Computed values

MnSn5Br12 (C2/m) | r²SCAN+U+rVV10 | average spin moment m_s per Mn site including the moments it induces 5 μB
BaGdCl5 (C2/c) | r²SCAN+rVV10 | average spin moment m_s per Gd site including the moments it induces 7 μB
SrPdIrO6 (P-31c) | DFT (r2SCAN) | average spin moment m_s per Ir site including the moments it induces 3 μB
FeInAlF6 (C2) | r²SCAN+U | average spin moment m_s per Fe site including the moments it induces 4 μB
NiGeF6 (P-31c) | r²SCAN+U | average spin moment m_s per Ni site including the moments it induces 2 μB
CsMg4Mn6O15 (Im-3m) | DFT (r2SCAN) | average spin moment m_s per Mn site including the moments it induces 3.49 μB
Ba2CaFeO6 (Fm-3m) | DFT (r2SCAN) | average spin moment m_s per Fe site including the moments it induces 3.99 μB
Ca2NiTe4O10Cl2 (P-1) | r²SCAN+U | average spin moment m_s per Ni site including the moments it induces 2 μB
RbNiThS3 (Cmcm) | r²SCAN+rVV10 | average spin moment m_s per Ni site including the moments it induces 1 μB
CdZnMnTe3 (Imm2) | DFT (r2SCAN) | average spin moment m_s per Mn site including the moments it induces 4.88 μB
K2MnCrCl6 (I4/m) | r²SCAN+U+rVV10 | average spin moment m_s per Mn site including the moments it induces 5 μB | average spin moment m_s per Cr site including the moments it induces 4 μB
TlAgScCl6 (C2) | r²SCAN+rVV10 | average spin moment m_s per Ag site including the moments it induces 1 μB